With HSE06, we obtain for the Ge-Ge + N complex at a regular bond near the GeO₂/Ge(001) interface (1.1 Å deep in Ge, measured from interface 1) (remark: one site in one model; a metastable level; the defect moves or rebonds away from this site; includes a wider rearrangement of the stack; this method missed its lab check) an Et − Ev (+1/0), Ge of 0.42 eV. With DD-PBE0 on HSE06 geometries, we obtain for the Sc_Mg-Sc_Mg associate in cubic magnesium oxide (MgO) in Fm3̄m (charge 0, spin 1, about D2h symmetry, nucleus: Sc with 6 O at 2.17 to 2.25 Å, part of the defect and with the most spin, mean of 2 alike) a spin density integrated over the atom's Voronoi cell of 0.749 electrons. Calculations on the reaction Sr* + 2 F* + 2 NH3(g) → Sr vacancy + Sr(NH2)2(g) + 2 HF(g) at a top Sr atom (originally bonded to 7 F) on SrF₂(111) facet (1.29 nm² supercell) with HSE06-D3(BJ)//r2SCAN+rVV10 (remark: r2SCAN+rVV10 missed its lab check on which materials etch) yield an overall ΔE per removed atom of 9.92 eV. Calculations on the band of the Si-O stretch of OH bonded to Si (mixed with the bend of OH bonded to Si; motion of the slab's own bonds; the lower in wavenumber of 2 such; 3 modes per cell) at the reacting site before the step Sn-O-H* + HfCl4 → Sn-O-HfCl3* + HCl (earlier: SnCl4 binds at O-H and loses Cl as HCl, then H2O replaces the grafted group's Cl with OH, releasing HCl (three times)) on (101) surface of α-cristobalite SiO₂ with 4.9 Q³ silanols/nm² (1.6 nm² surface cell) with rev-vdW-DF2 yield a mean length of the bonds involved in the stretch of 1.639 Å. Calculations on an O atom (neighbours Ga at 1.79 Å (which has 4 O), Zn at 1.99 Å (5 O), In at 2.17 Å (6 O); 3.92 Å from the defect) at an O vacancy (charge 0; the missing O was bonded to 2 In, 1 Ga and 1 Zn; nearest metals In at 1.7 Å, Ga at 1.8 Å, Zn at 2.2 Å, In at 2.4 Å and In at 3.4 Å) in amorphous 3:2:1 indium-gallium-zinc oxide with LAK on r2SCAN geometries (remark: such values missed their lab check; a learned potential made the glass; the sign means little, as η is near 1) yield a ¹⁷O QCC (C_Q) of 3.94 MHz and a quadrupole asymmetry parameter η of 0.97. Calculations on the reaction Sb(CH3)3(g) → Sb(CH3)2* + CH3* (dissociative adsorption; Sb(CH3)2 goes to the As atom and CH3 to the In atom) at two bonded surface atoms (bare In and bare As) on clean InAs(110) surface (1.57 nm² supercell) with r2SCAN+rVV10 yield a formed Sb-As bond length in the final state (FS) of 2.63 Å and a formed C-In bond length in the final state (FS) of 2.18 Å. Calculations on the reaction Ir(acac)3* → Ir(CH3C(O)CC(CH3)O)(acac)2* + H* on Ir(111) precovered with 3.7 CO per nm² (1.61 nm² cell, acac: acetylacetonate) with RPBE//rev-vdW-DF2 (remark: the reactant is unbound in this method, so this means little) yield an energy barrier for the surface reaction from the adsorbed initial state of 0.64 eV. Calculations on In on Al's site near the interface of Al2O3 on As-terminated In0.5Ga0.5As(001) (0.4 Å into the amorphous Al2O3 from interface 1, the upper As-terminated (001) face of In0.5Ga0.5As against Al2O3, at a site bonded to 4 O) with TASK (remark: one site in one model; includes a wider rearrangement of the stack; not converged with the cell's size; the same calculation in HSE06 missed its lab check) yield an effective correlation energy U_eff at charge state -1 of -0.80 eV. With rev-vdW-DF2, we obtain for the reaction MoCp(CO)2(NO)* + O* → Mo(CO)2(NO)* + cyclo[CH(O)CHCHCHCH]* on Mo(110) precovered with 11.4 O per nm² (supercell area of 1.75 nm²) (remark: this method missed its lab check on clean surfaces' barriers; the layer has a lower arrangement that the search missed; the layer rearranges into a higher form than its reference, and a lower one may exist; the path's real top is probably higher; the clean surface's value is doubtful; only an estimate, as no saddle converged; the clean surface's cell may differ in width) a transition-state destabilisation relative to the clean surface, both energies referenced to the gas (positive = less stable) of 3.22 eV. Calculations on inward F diffusion at the C54 TiSi₂(131) surface with Si/Ti termination (axes a < b < c, the most weakly bound atom of an adsorbed layer of 5.4 F atoms/nm² (4 per cell), with the others left on the surface, from its most stable site on the surface to that up to 2.15 Å deep) with r2SCAN+rVV10 + harmonic transition-state theory on rescaled rev-vdW-DF2 geometries and vibrations (remark: not checked against measurements; the saddle leads to a state with a displaced host atom) yield a log10 k (k in s⁻¹) at 200 °C of -15.4, a log10 k (k in s⁻¹) at 300 °C of -10.6 and a log10 k (k in s⁻¹) at 400 °C of -7.1. Calculations on an S vacancy with added NH near the interface of amorphous SiO2 on monolayer MoS2 (1.5 Å into the monolayer MoS2 from interface 1) with HSE06+D3(BJ) (remark: one site in one model; not checked against measurements) yield a dissociation energy into the defect plus a free NH radical (positive if bound), charge 0 conserved of 6.53 eV, a binding energy (positive if bound) relative to a free NH radical (Fermi level at the VBM of monolayer MoS2) of 6.53 eV and a binding energy (positive if bound) relative to a free NH radical (Fermi level at mid-gap of monolayer MoS2) of 6.53 eV. With r2SCAN, we obtain for yttrium diffusion by exchange with a vacancy in cubic AlSc in Pm3̄m (Sc-site substitutional–vacancy pair, vacancy also on the Sc site) (remark: this method missed its lab check; the whole cell distorts, so it may depend on the cell's size; an upper bound) a diffusion activation energy at constant vacancy concentration of 1.56 eV. With TASK, we obtain for substitutional C on an Hf site near the amorphous HfO₂/amorphous InGaZn₄O₇ interface (1.2 Å from interface 1 in a-HfO₂, coordinated by 5 O) (remark: one site in one model; one charge is only metastable; includes a wider rearrangement of the stack; the same calculation in HSE06 missed its lab check) a (+1/0) charge transition level above the VBM of amorphous InGaZn₄O₇ of -0.28 eV. With RPBE, we obtain for an O vacancy near the interface of SiO2 on the polar faces of GaN (1.1 Å into the amorphous SiO2 from interface 2, the N face, (000-1), of GaN against SiO2, total charge 0, reaction: Si-Si + HF → Si-F + H-Si) (remark: one path at one site in one model; not checked against measurements) an IS energy referenced to the separated reactants, neutral site and gas-phase HF of -0.12 eV and a ΔEFS vs. neutral site + HF(g) of 0.38 eV. With transition-state theory on r2SCAN+rVV10 with PBEsol's prefactor, we obtain for a single V adatom at a close-packed step of V(110) (remark: this method missed its lab check on barriers; the program warned about an electronic state; functionals disagree on its spin) a single-path hop rate of a step-attached adatom along the step foot at 25 °C of 1.1e+09 s⁻¹, a single-path hop rate of a step-attached adatom along the step foot at 100 °C of 5.4e+09 s⁻¹, a single-path hop rate of a step-attached adatom along the step foot at 250 °C of 3.3e+10 s⁻¹ and a single-path hop rate of a step-attached adatom along the step foot at 400 °C of 9.2e+10 s⁻¹. With DD-PBE0 on HSE06 geometries, we obtain for the Na_C defect in cubic diamond (carbon) (charge -1, spin 1, about C2v symmetry, nucleus: C with 4 C at 1.47 to 1.55 Å, 1.47 Å from the atom with the most spin, mean of 6 alike) a ¹³C Fermi contact term a of -10.9 MHz, an axial component b of the carbon-13 hyperfine tensor (A∥ = a + 2b) of -0.60 MHz and a spin density integrated over the atom's Voronoi cell of -0.002 electrons. With PBEsol on HSE06 geometries, we obtain for the Zr_Al-Ge_Al associate in wurtzite aluminum nitride (charge +1, spin 1/2, about Cs symmetry, nucleus: Al with 4 N at 1.85 to 1.90 Å, 3.2 Å from the atom with the most spin, mean of 2 alike) (remark: this charge is never the stable one) a spin density integrated over the atom's Voronoi cell of 0.005 electrons. Calculations on SiH₃SiHSiH₃/PtSi(011) (b < a < c setting, Si-terminated) with 15.8 Si/nm² preadsorbed (supercell area of 1.58 nm²) with rev-vdW-DF2 (remark: this method missed its lab check on clean surfaces; the surface itself rearranges; the layer rearranges into a lower form than its reference; the search may have missed a lower arrangement of the layer) yield a formation energy with SiH₄(g) and H₂(g) as reference states of -1.13 eV and a ΔE_ads relative to the clean surface (positive = weaker adsorption) of 0.03 eV. Calculations on an O atom (bonded to 2 Ga and 1 Zn at 1.83 to 1.98 Å) in amorphous Ga-Zn mixed oxide with a molar Ga-to-Zn ratio of 2:1 (pristine structure from quench run 6) with LAK on r2SCAN geometries (remark: such values missed their lab check; a learned potential made the glass) yield a ¹⁷O QCC (C_Q) of 6.08 MHz. Calculations on the Nᵢ-Ti_Hf associate in monoclinic hafnium oxide (charge +2, spin 1/2, about C1 symmetry, nucleus: O with 1 N at 1.36 Å, 1 Ti at 2.22 Å and 2 Hf at 2.29 to 2.40 Å, 1.36 Å from the atom with the most spin) with HSE06 yield a p-orbital spin population in the atom's PAW sphere of 0.084 electrons. With r2SCAN, we obtain for a Zn atom (neighbours O at 1.92, 1.93, 2.05 and 2.12 Å; nearest metal Ga at 2.78 Å; 3.74 Å from the defect) at an O vacancy (charge +2; the missing O was bonded to 2 Ga and 2 Zn; nearest metals Ga at 1.9 Å, Zn at 2.4 Å, Ga at 2.4 Å, Zn at 2.5 Å and Zn at 3.6 Å) in amorphous 2:1:3 indium-gallium-zinc oxide (remark: such values missed their lab check; a learned potential made the glass; includes a lasting rearrangement of the glass) a ⁶⁷Zn quadrupolar coupling constant C_Q of 26.6 MHz and a quadrupole asymmetry parameter η of 0.42. With r2SCAN+rVV10, we obtain for the reaction O-H* + GeCl4 → O-GeCl3* + HCl (first ligand exchange) on (0001) surface of α-Al₂O₃, hydroxylated with 15.3 bridging OH per nm² (cell area 1.37 nm²) (remark: not checked against measurements) an E_ads before reaction (negative = bound) of -0.50 eV, a ΔE_rxn (separated reactants → separated products) of 0.10 eV and a reaction energy ΔE at the best site sampled, with reactants and products at infinite separation of -0.25 eV. With r2SCAN molecular dynamics, we obtain for the recoil ejection of H from the surface of pristine Si(100) in the p(2×2) buckled-dimer reconstruction after an uptake of 1.7 HCl nm⁻² (H atom 0.51 Å below the topmost atom, with 1 H-Si bond to the surface, recoil along the outward surface normal, 1.18 nm² cell, 0 K) (remark: not checked against measurements) an estimated outward kinetic energy of the ejected H atom after a recoil of 3.706 eV of 0.09 eV and an estimated outward kinetic energy of the ejected H atom after a recoil of 5.206 eV of 1.64 eV. With PBEsol on r2SCAN+rVV10 geometries, we obtain for a free-standing (0001) film of hexagonal La₂O₃, space group P-3m1, 6 cation layers thick (p(2×2), bare surfaces, 1 Al_La per 53 Å² cell in the top cation layer, hkl on a = 3.9, b = 3.9, c = 6.1 Å) (remark: the same calculation in r2SCAN+rVV10 missed its lab check; includes a lasting rearrangement of the host) an E(Al in the given layer) − E(Al at the film center) of -0.530 eV per Al.